{"compound": "InTaSe₂", "space_group": "P6̄m2, no. 187", "system": "crystal structure from r2SCAN", "method": "r²SCAN+SOC + Boltzmann transport with a constant relaxation time", "remark": "the same calculation in r2SCAN missed its lab check on Hall coefficients for a constant mean free path; the lattice has imaginary phonons at 295 K in one or more functionals; a component's sign depends on the scattering that is assumed", "ordinary weak-field Hall coefficient at 295 K (negative if electron-like) (field along a) [×10⁻¹⁰ m³/C]": 3.48, "ordinary weak-field Hall coefficient at 295 K (negative if electron-like) (field along c) [×10⁻¹⁰ m³/C]": -2.38, "ordinary weak-field Hall coefficient at 295 K (negative if electron-like) (averaged over directions) [×10⁻¹⁰ m³/C]": 1.52}
{"compound": "TiP-type HfAs", "system": "crystal structure from r2SCAN", "method": "r²SCAN+SOC + Boltzmann transport with a constant mean free path", "remark": "the same calculation in r2SCAN missed its lab check", "ordinary weak-field Hall coefficient at 295 K (negative if electron-like) (field along a) [×10⁻¹⁰ m³/C]": -19.1, "ordinary weak-field Hall coefficient at 295 K (negative if electron-like) (field along c) [×10⁻¹⁰ m³/C]": -8.17, "ordinary weak-field Hall coefficient at 295 K (negative if electron-like) (averaged over directions) [×10⁻¹⁰ m³/C]": -15.5}
{"compound": "SrRu4Sb12", "space_group": "Im-3", "system": "r2SCAN structure", "method": "LAK + Boltzmann transport with a constant relaxation time", "remark": "the same calculation in r2SCAN missed its lab check on Hall coefficients for a constant mean free path; may not be converged", "ordinary weak-field Hall coefficient at 295 K (negative if electron-like) [×10⁻¹⁰ m³/C]": 0.623}
{"compound": "Lu4Ni13C4", "space_group": "Cmmm", "system": "r2SCAN structure, axes c < a < b", "method": "HSE06 + Boltzmann transport with a constant relaxation time", "remark": "the same calculation in r2SCAN missed its lab check on Hall coefficients for a constant mean free path; a component's sign depends on the scattering that is assumed", "ordinary weak-field Hall coefficient at 295 K (negative if electron-like) (field along a) [×10⁻¹⁰ m³/C]": 7.13, "ordinary weak-field Hall coefficient at 295 K (negative if electron-like) (field along b) [×10⁻¹⁰ m³/C]": 11.3, "ordinary weak-field Hall coefficient at 295 K (negative if electron-like) (field along c) [×10⁻¹⁰ m³/C]": 1.41, "ordinary weak-field Hall coefficient at 295 K (negative if electron-like) (averaged over directions) [×10⁻¹⁰ m³/C]": 6.61}
{"compound": "costibite CoSbS", "space_group": "Pmn21", "system": "r2SCAN structure, axes a < b < c", "method": "r²SCAN + Boltzmann transport with a constant mean free path", "remark": "this method missed its lab check; its Fermi surface is small, so slight doping could change this greatly; it has a gap, or nearly one, in some functional, so may be no metal; a component's sign depends on the scattering that is assumed; the bands' parts of the mean Hall coefficient nearly cancel, so unequal scattering could change even its sign", "ordinary weak-field Hall coefficient at 295 K (negative if electron-like) (field along a) [×10⁻¹⁰ m³/C]": -95.8, "ordinary weak-field Hall coefficient at 295 K (negative if electron-like) (field along b) [×10⁻¹⁰ m³/C]": 164, "ordinary weak-field Hall coefficient at 295 K (negative if electron-like) (field along c) [×10⁻¹⁰ m³/C]": 140, "ordinary weak-field Hall coefficient at 295 K (negative if electron-like) (averaged over directions) [×10⁻¹⁰ m³/C]": 69.4}
{"compound": "rock-salt lutetium bismuthide", "space_group": "Fm3̄m, no. 225", "system": "crystal structure from r2SCAN", "method": "r²SCAN + Boltzmann transport with a constant relaxation time", "remark": "this method missed its lab check on Hall coefficients for a constant mean free path; without dispersion, so weakly bound layers or chains may lie too far apart; the mean Hall coefficient's sign depends on the scattering that is assumed", "ordinary weak-field Hall coefficient at 295 K (negative if electron-like) [×10⁻¹⁰ m³/C]": 21.6}
{"compound": "Nb₃B₄", "space_group": "Immm, no. 71", "system": "r2SCAN-relaxed structure, a < b < c", "method": "r²SCAN+SOC + Boltzmann transport with a constant mean free path", "remark": "the same calculation in r2SCAN missed its lab check", "ordinary weak-field Hall coefficient at 295 K (negative if electron-like) (field along a) [×10⁻¹⁰ m³/C]": -2.48, "ordinary weak-field Hall coefficient at 295 K (negative if electron-like) (field along b) [×10⁻¹⁰ m³/C]": -0.076, "ordinary weak-field Hall coefficient at 295 K (negative if electron-like) (field along c) [×10⁻¹⁰ m³/C]": -1.33, "ordinary weak-field Hall coefficient at 295 K (negative if electron-like) (averaged over directions) [×10⁻¹⁰ m³/C]": -1.30}
{"compound": "HfSn", "space_group": "P2₁3, no. 198", "system": "crystal structure from r2SCAN", "method": "HSE06 + Boltzmann transport with a constant relaxation time", "remark": "the same calculation in r2SCAN missed its lab check on Hall coefficients for a constant mean free path; the lattice has imaginary phonons at 295 K in one or more functionals", "ordinary weak-field Hall coefficient at 295 K (negative if electron-like) [×10⁻¹⁰ m³/C]": 0.904}
{"compound": "tantalum dihydride", "space_group": "Fm3̄m, no. 225", "system": "crystal structure from r2SCAN", "method": "PBEsol + Boltzmann transport with a constant relaxation time", "remark": "the same calculation in r2SCAN missed its lab check on Hall coefficients for a constant mean free path", "ordinary weak-field Hall coefficient at 295 K (negative if electron-like) [×10⁻¹⁰ m³/C]": -1.57}
{"compound": "hexagonal Mg₂Ni", "system": "crystal structure from r2SCAN", "method": "HSE06 + Boltzmann transport with a constant relaxation time", "remark": "the same calculation in r2SCAN missed its lab check on Hall coefficients for a constant mean free path; the mean Hall coefficient's sign depends on the scattering that is assumed", "ordinary weak-field Hall coefficient at 295 K (negative if electron-like) (field along a) [×10⁻¹⁰ m³/C]": 1.31, "ordinary weak-field Hall coefficient at 295 K (negative if electron-like) (field along c) [×10⁻¹⁰ m³/C]": 0.346, "ordinary weak-field Hall coefficient at 295 K (negative if electron-like) (averaged over directions) [×10⁻¹⁰ m³/C]": 0.986}
{"compound": "ullmannite-type PdSbS", "system": "crystal structure from r2SCAN", "method": "r²SCAN + Boltzmann transport with a constant mean free path", "remark": "this method missed its lab check; the mean Hall coefficient's sign depends on the scattering that is assumed", "ordinary weak-field Hall coefficient at 295 K (negative if electron-like) [×10⁻¹⁰ m³/C]": 8.06}
{"compound": "Lu₃Pd₂Ga₉", "space_group": "Immm, no. 71", "system": "r2SCAN-relaxed structure, a < b < c", "method": "r²SCAN + Boltzmann transport with a constant mean free path", "remark": "this method missed its lab check; a component's sign depends on the scattering that is assumed; the bands' parts of the mean Hall coefficient nearly cancel, so unequal scattering could change even its sign", "ordinary weak-field Hall coefficient at 295 K (negative if electron-like) (field along a) [×10⁻¹⁰ m³/C]": 5.09, "ordinary weak-field Hall coefficient at 295 K (negative if electron-like) (field along b) [×10⁻¹⁰ m³/C]": -2.19, "ordinary weak-field Hall coefficient at 295 K (negative if electron-like) (field along c) [×10⁻¹⁰ m³/C]": 0.554, "ordinary weak-field Hall coefficient at 295 K (negative if electron-like) (averaged over directions) [×10⁻¹⁰ m³/C]": 1.15}
{"compound": "SnNbS₂", "space_group": "P6₃/mmc, no. 194", "system": "crystal structure from r2SCAN", "method": "PBEsol + Boltzmann transport with a constant mean free path", "remark": "the same calculation in r2SCAN missed its lab check; the mean Hall coefficient's sign depends on the scattering that is assumed; so anisotropic that a polycrystal's value can lie far from the mean", "ordinary weak-field Hall coefficient at 295 K (negative if electron-like) (field along a) [×10⁻¹⁰ m³/C]": 0.927, "ordinary weak-field Hall coefficient at 295 K (negative if electron-like) (field along c) [×10⁻¹⁰ m³/C]": 0.824, "ordinary weak-field Hall coefficient at 295 K (negative if electron-like) (averaged over directions) [×10⁻¹⁰ m³/C]": 0.892}
{"compound": "NaCl-type tin arsenide", "method": "PBEsol + Boltzmann transport with electron-phonon scattering", "remark": "the same calculation in r2SCAN missed its lab check on Hall coefficients for a constant mean free path; the phonons aren't converged", "ordinary weak-field Hall coefficient at 295 K (negative if electron-like) [×10⁻¹⁰ m³/C]": -1.87, "phonon-limited Hall mobility at 295 K [cm²/(V s)]": 25}
{"compound": "Pu2C3-type lanthanum sesquicarbide", "system": "crystal structure from r2SCAN", "method": "r²SCAN + Boltzmann transport with a constant relaxation time", "remark": "this method missed its lab check on Hall coefficients for a constant mean free path", "ordinary weak-field Hall coefficient at 295 K (negative if electron-like) [×10⁻¹⁰ m³/C]": -6.06}
{"compound": "Zr₅NiSb₃", "space_group": "P6₃/mcm, no. 193", "system": "crystal structure from r2SCAN", "method": "r²SCAN + Boltzmann transport with a constant relaxation time", "remark": "this method missed its lab check on Hall coefficients for a constant mean free path; the mean Hall coefficient's sign depends on the scattering that is assumed; so anisotropic that a polycrystal's value can lie far from the mean", "ordinary weak-field Hall coefficient at 295 K (negative if electron-like) (field along a) [×10⁻¹⁰ m³/C]": -0.539, "ordinary weak-field Hall coefficient at 295 K (negative if electron-like) (field along c) [×10⁻¹⁰ m³/C]": -6.49, "ordinary weak-field Hall coefficient at 295 K (negative if electron-like) (averaged over directions) [×10⁻¹⁰ m³/C]": -2.52}
{"compound": "Y₃Rh₂Si₃", "space_group": "Cmcm, no. 63", "system": "r2SCAN-relaxed structure, a < b < c", "method": "LAK + Boltzmann transport with a constant mean free path", "remark": "the same calculation in r2SCAN missed its lab check; the mean Hall coefficient's sign depends on the scattering that is assumed", "ordinary weak-field Hall coefficient at 295 K (negative if electron-like) (field along a) [×10⁻¹⁰ m³/C]": -7.32, "ordinary weak-field Hall coefficient at 295 K (negative if electron-like) (field along b) [×10⁻¹⁰ m³/C]": -2.98, "ordinary weak-field Hall coefficient at 295 K (negative if electron-like) (field along c) [×10⁻¹⁰ m³/C]": 0.439, "ordinary weak-field Hall coefficient at 295 K (negative if electron-like) (averaged over directions) [×10⁻¹⁰ m³/C]": -3.29}
{"compound": "aluminum diboride", "space_group": "P6/mmm, no. 191", "system": "crystal structure from r2SCAN", "method": "r²SCAN + Boltzmann transport with a constant relaxation time", "remark": "this method missed its lab check on Hall coefficients for a constant mean free path", "ordinary weak-field Hall coefficient at 295 K (negative if electron-like) (field along a) [×10⁻¹⁰ m³/C]": -1.35, "ordinary weak-field Hall coefficient at 295 K (negative if electron-like) (field along c) [×10⁻¹⁰ m³/C]": 0.623, "ordinary weak-field Hall coefficient at 295 K (negative if electron-like) (averaged over directions) [×10⁻¹⁰ m³/C]": -0.690}
{"compound": "A15 Nb3Si", "space_group": "Pm-3n", "system": "r2SCAN structure", "method": "HSE06 + Boltzmann transport with a constant mean free path", "remark": "the same calculation in r2SCAN missed its lab check; the lattice has imaginary phonons at 295 K in one or more functionals", "ordinary weak-field Hall coefficient at 295 K (negative if electron-like) [×10⁻¹⁰ m³/C]": 1.59}
{"compound": "LiSrGe2", "space_group": "Pnma", "system": "r2SCAN structure, axes b < a < c", "method": "HSE06 + Boltzmann transport with a constant relaxation time", "remark": "the same calculation in r2SCAN missed its lab check on Hall coefficients for a constant mean free path; a component's sign depends on the scattering that is assumed; so anisotropic that a polycrystal's value can lie far from the mean", "ordinary weak-field Hall coefficient at 295 K (negative if electron-like) (field along a) [×10⁻¹⁰ m³/C]": -1.45, "ordinary weak-field Hall coefficient at 295 K (negative if electron-like) (field along b) [×10⁻¹⁰ m³/C]": -5.43, "ordinary weak-field Hall coefficient at 295 K (negative if electron-like) (field along c) [×10⁻¹⁰ m³/C]": 2.29, "ordinary weak-field Hall coefficient at 295 K (negative if electron-like) (averaged over directions) [×10⁻¹⁰ m³/C]": -1.53}
{"compound": "Ca2Pt2Cd", "space_group": "Immm", "system": "r2SCAN structure, axes a < b < c", "method": "LAK + Boltzmann transport with a constant mean free path", "remark": "the same calculation in r2SCAN missed its lab check", "ordinary weak-field Hall coefficient at 295 K (negative if electron-like) (field along a) [×10⁻¹⁰ m³/C]": -0.862, "ordinary weak-field Hall coefficient at 295 K (negative if electron-like) (field along b) [×10⁻¹⁰ m³/C]": -2.23, "ordinary weak-field Hall coefficient at 295 K (negative if electron-like) (field along c) [×10⁻¹⁰ m³/C]": -1.29, "ordinary weak-field Hall coefficient at 295 K (negative if electron-like) (averaged over directions) [×10⁻¹⁰ m³/C]": -1.46}
{"compound": "ZrGa₂", "space_group": "Cmmm, no. 65", "system": "DFT-r2SCAN optimised structure, a0 < c0 < b0", "method": "r²SCAN + Boltzmann transport with a constant mean free path", "remark": "this method missed its lab check; a component's sign depends on the scattering that is assumed", "ordinary weak-field Hall coefficient at 295 K (negative if electron-like) (field along a) [×10⁻¹⁰ m³/C]": 1.73, "ordinary weak-field Hall coefficient at 295 K (negative if electron-like) (field along b) [×10⁻¹⁰ m³/C]": 6.80, "ordinary weak-field Hall coefficient at 295 K (negative if electron-like) (field along c) [×10⁻¹⁰ m³/C]": 3.65, "ordinary weak-field Hall coefficient at 295 K (negative if electron-like) (averaged over directions) [×10⁻¹⁰ m³/C]": 4.06}
{"compound": "Heusler ScNi₂In", "system": "crystal structure from r2SCAN", "method": "HSE06 + Boltzmann transport with a constant relaxation time", "remark": "the same calculation in r2SCAN missed its lab check on Hall coefficients for a constant mean free path", "ordinary weak-field Hall coefficient at 295 K (negative if electron-like) [×10⁻¹⁰ m³/C]": 0.380}
{"compound": "LaPd₃S₄", "space_group": "Pm3̄n, no. 223", "system": "crystal structure from r2SCAN", "method": "PBEsol + Boltzmann transport with a constant mean free path", "remark": "the same calculation in r2SCAN missed its lab check; the mean Hall coefficient's sign depends on the scattering that is assumed", "ordinary weak-field Hall coefficient at 295 K (negative if electron-like) [×10⁻¹⁰ m³/C]": 1.81}